Compound & System & Theory & Remark & Result \\
\hline
EtSH adsorbed on β-Si3N4(0001) with 6.0 F and 6.0 NH per nm² & non-dissociative adsorption, θ = 0.67 nm⁻² & ωB97M-V//r2SCAN+rVV10 & not checked against measurements & adsorbate binding energy E_b (more negative = stronger binding) -0.48 eV \\
Nb(NMe2)5 adsorbed on hydroxylated α-Al2O3(0001), with 15.3 bridging OH per nm² & non-dissociative adsorption, θ = 0.73 nm⁻² & r2SCAN+rVV10 & not checked against measurements & adsorbate binding energy E_b (more negative = stronger binding) -0.90 eV \\
adsorbed SiF2I2 on Si-terminated NiSi2(111) & - & RPBE//rev-vdW-DF2 & the same calculation in rev-vdW-DF2 missed its lab check & adsorption energy ΔE_ads (exothermic negative) 0.24 eV; formation energy (gas-phase reference states: HF, SiH4, HI, H2) -3.13 eV \\
BH2Cl adsorbed on W(110) & - & RPBE//rev-vdW-DF2 & the same calculation in rev-vdW-DF2 missed its lab check & adsorption energy ΔE_ads (exothermic negative) -2.13 eV; formation energy relative to BH3(g), HCl(g) and H2(g) -3.01 eV \\
acetylacetone (enol) adsorbed on Mo(110), with half a layer of O in threefold hollows (2×1) & non-dissociative adsorption, θ = 0.89 nm⁻² & vdW-DF2 & not checked against measurements; at best metastable, as a reacted form is lower in r2SCAN+rVV10 & adsorbate binding energy E_b (more negative = stronger binding) -0.90 eV \\
enol-Hacac(ads) on pristine TiN(100) & non-dissociative adsorption, θ = 0.86 nm⁻² & RPA@PBEsol//r2SCAN+rVV10 & not checked against measurements & adsorbate binding energy E_b (more negative = stronger binding) -1.72 eV \\
H2 adsorbed on Ru(0001) precovered with 2.9 tmm per nm² & 1.02 nm² cell, tmm: trimethylenemethane & rev-vdW-DF2 & this method missed its lab check on clean surfaces; an adsorbed state may be short-lived & adsorption energy ΔE_ads (exothermic negative) -0.28 eV \\
AlMe2Cl adsorbed on 4H-SiC(000-1), with one H on each top C atom & non-dissociative adsorption, θ = 1.02 nm⁻² & r2SCAN+rVV10 & not checked against measurements; counts from the monomer, though the vapour can be largely dimers & adsorbate binding energy E_b (more negative = stronger binding) -0.44 eV \\
MeOH adsorbed on Si(100)-(2×1), with one F on each dimer atom & non-dissociative adsorption, θ = 0.85 nm⁻² & rev-vdW-DF2//r2SCAN+rVV10 & not checked against measurements & adsorbate binding energy E_b (more negative = stronger binding) -0.49 eV \\
Hf(NMe2)4 adsorbed on bare GaAs(110) & coverage 0.74 per nm², intact & r2SCAN+rVV10 & this method missed its lab check & adsorbate binding energy E_b (more negative = stronger binding) -2.05 eV \\
NH3 adsorbed on amorphous HfO2 with 6.7 OH per nm² & coverage 0.84 per nm², intact & RPA@PBEsol//r2SCAN+rVV10 & not checked against measurements; one small patch, and a learned potential made the glass & adsorbate binding energy E_b (more negative = stronger binding) -0.94 eV \\
TiI4 adsorbed on the α-cristobalite SiO2 (101) surface with 2.4 OSiMe3 nm⁻² and 2.4 OH nm⁻² & non-dissociative adsorption, θ = 0.61 nm⁻² & HSE06-D3//r2SCAN+rVV10 & not checked against measurements; distant slab atoms move, so it may depend on the cell's size; one of several forms of this termination & adsorbate binding energy E_b (more negative = stronger binding) -0.82 eV \\
Ir(CH2CHCH2)3 on the Al/Ir-terminated (110) surface of IrAl at an initial CH2CHCH2 coverage of 2.8 nm⁻² & surface cell area 1.79 nm² & rev-vdW-DF2 & this method missed its lab check on clean surfaces & adsorption energy ΔE_ads (exothermic negative) -0.63 eV \\
O2 adsorbed on a (111) iridium surface already carrying 1.2 ethylcyclopentadienyl ligands per square nanometer & surface cell area 1.61 nm² & optB88-vdW//rev-vdW-DF2 & the same calculation in rev-vdW-DF2 missed its lab check on clean surfaces & adsorption energy ΔE_ads (exothermic negative) -1.78 eV \\
Sn(NMe2)4 adsorbed on a free monolayer of MoS2 & coverage 0.72 per nm², intact & HSE06-D3//r2SCAN+rVV10 & not checked against measurements & adsorbate binding energy E_b (more negative = stronger binding) -1.06 eV \\
adsorption system of H2O on hydroxylated TiO2(001) (anatase), 4.7 terminal OH nm^-2 & non-dissociative adsorption, θ = 0.78 nm⁻² & HSE06-D3//r2SCAN+rVV10 & not checked against measurements; the real surface's reconstruction is left out & adsorbate binding energy E_b (more negative = stronger binding) -0.69 eV \\
SiH2Cl2 on 2×1-reconstructed Si0.5Ge0.5(100) with both atoms of each dimer capped by one Cl & non-dissociative adsorption, θ = 0.82 nm⁻² & RPBE-D3//r2SCAN+rVV10 & not checked against measurements; one random arrangement of the alloy & adsorbate binding energy E_b (more negative = stronger binding) -0.23 eV \\
O2/Co(0001) adsorption system & - & optB88-vdW//rev-vdW-DF2 & the same calculation in rev-vdW-DF2 missed its lab check; some starts fell apart, so it may be short-lived & adsorption energy ΔE_ads (exothermic negative) -0.87 eV; formation energy referenced to gas-phase H2O and H2 3.90 eV \\
GaMe3 adsorbed on bare Ge(100), with buckled dimers (p(2×2)) & non-dissociative adsorption, θ = 0.78 nm⁻² & HSE06-D3//r2SCAN+rVV10 & the same calculation in r2SCAN+rVV10 missed its lab check; distant slab atoms move, so it may depend on the cell's size; at best metastable, as a reacted form is lower in r2SCAN+rVV10 & adsorbate binding energy E_b (more negative = stronger binding) -0.60 eV \\
CF3COOH adsorbed on bare α-MoO3(010) & coverage 0.77 per nm², intact & ωB97M-V//r2SCAN+rVV10 & not checked against measurements & adsorbate binding energy E_b (more negative = stronger binding) -0.49 eV \\
adsorbed SiH3N(CH3)2 on the Si-terminated (011) surface of MnP-type RhSi (axis convention b < a < c) & - & r2SCAN+rVV10//rev-vdW-DF2 & the same calculation in rev-vdW-DF2 missed its lab check; some starts fell apart, so it may be short-lived & adsorption energy ΔE_ads (exothermic negative) -1.98 eV; formation energy (gas-phase reference states: CH4, NH3, SiH4, H2) -0.13 eV \\
atomic Cl adsorbed on hydroxylated rutile SnO2(110), with 4.7 terminal OH and 4.7 bridging OH per nm² & coverage 0.78 per nm² & ωB97M-V//r2SCAN+rVV10 & not checked against measurements; depends on the slab's thickness & adsorbate binding energy E_b (more negative = stronger binding) -0.38 eV; adsorption energy relative to ½ Cl2 0.87 eV \\
Al(CH3CH(CH2)CH3)2(acac) adsorbed on Al/Rh-terminated RhAl(110) & acac: acetylacetonate & RPBE//rev-vdW-DF2 & the same calculation in rev-vdW-DF2 missed its lab check & adsorption energy ΔE_ads (exothermic negative) 1.01 eV; formation energy (reference phases: Al(s), CH4(g), H2O(g), H2(g)) 11.93 eV \\
atomic Cl adsorbed on Si-terminated ZrSi2(021) (axes c < a < b) & - & rev-vdW-DF2 & this method missed its lab check & adsorption energy ΔE_ads (exothermic negative) -3.95 eV; formation energy referenced to gas-phase HCl and H2 -1.67 eV \\